formula; space group; system; functional; remark; result
monoclinic HfO2; P2_1/c, no. 14; complex formed by a C-on-O substitution and a Sc-on-Hf substitution, charge +1, spin 1, on the O site with 3 Hf at a mean 2.08 Å, about C1 symmetry, nucleus: O with 3 Hf at 2.05 to 2.12 Å, 2.74 Å from the atom with the most spin; DD-PBE0 on HSE06 geometries; the ground state is unsure; "¹⁷O A_iso -7.63 MHz; ¹⁷O anisotropic hfi parameter (A∥ − a)/2 -3.90 MHz; Voronoi spin population of the atom 0.051 electrons"
baddeleyite (ZrO2); -; Ni-on-Zr substitution, charge 0, spin 1, about C1 symmetry, nucleus: O with 1 Ni at 2.18 Å and 2 Zr at 2.25 to 2.28 Å, 2.18 Å from the atom with the most spin; PBEsol on HSE06 geometries; "a lower, rearranged state exists; not a gapped ground state in this method"; "¹⁷O A_iso -35.5 MHz; ¹⁷O anisotropic hfi parameter (A∥ − a)/2 -39.1 MHz; ¹⁷O quadrupole coupling constant -8.24 MHz; Voronoi spin population of the atom 0.742 electrons"
theta-Al2O3; C2/m; Si on Al's site next to interstitial H, charge +1, spin 1/2, on the Al site with 4 O at a mean 1.77 Å, about C1 symmetry, nucleus: O with 1 Si at 1.70 Å and 3 Al at 2.01 to 2.13 Å, 2.15 Å from the atom with the most spin; DFT-HSE06; this charge is never the stable one; "¹⁷O A_iso -37.8 MHz; ¹⁷O anisotropic hfi parameter (A∥ − a)/2 -8.09 MHz; ¹⁷O quadrupole coupling constant -3.59 MHz; η_EFG 0.14; Voronoi spin population of the atom 0.046 electrons; s-orbital spin population in the atom's PAW sphere 0.004 electrons"
ordered Hf0.5Zr0.5O2; Pc, no. 7; complex formed by an Al-on-Zr substitution and the O vacancy, polar orthorhombic phase, Hf and Zr in alternate (001) planes, charge 0, spin 1/2, on the O site with 2 Hf and 2 Zr at a mean 2.19 Å, about C1 symmetry, nucleus: O with 2 Hf at 2.11 to 2.19 Å and 2 Zr at 2.19 to 2.36 Å, 4.11 Å from the atom with the most spin; PBEsol on HSE06 geometries; -; "¹⁷O A_iso -5.82 MHz; ¹⁷O anisotropic hfi parameter (A∥ − a)/2 -2.48 MHz; Voronoi spin population of the atom 0.047 electrons"